| Formula | System | Theory | Remark | Result |
|---|---|---|---|---|
| a free-standing (100) film of 4 cation layers cut from polar orthorhombic (Pca21) HfO2 | polar axis c, with 2 H2O taken up on each face per 25 Å² cell | r2SCAN+rVV10 | not checked against measurements | ΔE vs. bulk m-phase (P21/c) and free H₂O at 0 K 26.2 meV per cation; energy of the parent bulk crystal relative to the bulk monoclinic (P21/c) phase 44.8 meV per cation |
| M-phase (P21/c) ZrO₂ (110) film with 8 layers of metal ions and vacuum on both sides | after adsorption of 5 H₂O per 39 Å² on each of the two surfaces | one-shot HSE06 on r2SCAN+rVV10 orbitals and geometries | not checked against measurements | ΔE vs. bulk m-phase (P21/c) and free H₂O at 0 K -190.6 meV per cation |
| a free-standing (100) film of 8 cation layers cut from polar orthorhombic (Pca21) Hf0.5Zr0.5O2 | polar axis c, Hf and Zr in alternate planes, with 2 H2O taken up on each face per 26 Å² cell | one-shot HSE06 on r2SCAN+rVV10 orbitals and geometries | not checked against measurements | ΔE vs. bulk m-phase (P21/c) and free H₂O at 0 K 67.7 meV per cation; energy of the parent bulk crystal relative to the bulk monoclinic (P21/c) phase 66.1 meV per cation |